At the PBE+D3(BJ) level, rocksalt CaTe (Fm-3m) (under biaxial strain of +2% in the (001) plane) shows a ΔE vs. the undeformed cell of 7.721 meV/atom and a mean in-plane stress (negative in compression) of 1.919 GPa.
At the DFT (PBEsol) level, GaSb (+3% strain along the [001] axis, no transverse cell relaxation) shows a ΔE vs. the undeformed cell of 5.627 meV/atom.
According to r2SCAN meta-GGA, SrMg2Sb2 (P-3m1) (under biaxial strain of +2% in the (0001) plane) has a ΔE vs. the undeformed cell of 6.817 meV/atom and a mean in-plane stress (negative in compression) of 1.766 GPa.
At the DFT-LDA level, wurtzite GaN (P63mc) (-0.75% biaxial strain in the (0001) plane) shows a ΔE vs. the undeformed cell of 1.750 meV/atom and a mean in-plane stress (negative in compression) of -3.381 GPa.